Simulation summary

Crystal  Symmetry  Functional  Enthalpy of formation [eV/atom]
BaCa2MgSi2O8  P-3  r2SCAN  -3.27
ZnBeSe2  I-42d  HSEsol  -0.90